Crystal; Symmetry; Theory; Remark; Result
trigonal Al2Ni3Se6; P-3m1, No. 164; r2SCAN+rVV10; the magnetic order is undecided; "largest atomic moment 1.28 μB; magnetisation 0.11 T"
orthorhombic Co2Mn3Te; Cmcm, No. 63; r2SCAN; -; "largest atomic moment 3.87 μB; magnetisation 0.00 T; size of the spin polarisation at Fermi level 0.00 %; lead of parallel spins over the best other order -95 meV per magnetic atom"
orthorhombic MnO16SnTi6; Cmm2, No. 35; r2SCAN+U; -; "largest atomic moment 2.61 μB; magnetisation 0.00 T; lead of parallel spins over the best other order -4 meV per magnetic atom"
trigonal In2Mn6O9; P-31m, No. 162; r2SCAN; -; "largest atomic moment 4.10 μB; magnetisation 0.00 T; lead of parallel spins over the best other order -78 meV per magnetic atom"
AgMn2InTe4; I-42m; r2SCAN+rVV10; -; "largest atomic moment 4.32 μB; magnetisation 0.00 T; lead of parallel spins over the best other order -67 meV per magnetic atom"
triclinic Ba4Fe3O32S8V; P-1, No. 2; r2SCAN+U; the magnetic order is undecided; "largest atomic moment 3.49 μB; magnetisation 0.16 T; lead of parallel spins over the best other order -1.1 meV per magnetic atom"
triclinic copper(II) chromate; P-1, No. 2; r2SCAN+U+rVV10; -; "largest atomic moment 0.71 μB; magnetisation 0.00 T; lead of parallel spins over the best other order -1 meV per magnetic atom"
tetragonal Co2Mg3; P4/mbm, No. 127; r2SCAN; -; "largest atomic moment 1.68 μB; magnetisation 0.42 T; size of the spin polarisation at Fermi level 25 %; lead of parallel spins over the best other order 45.6 meV per magnetic atom"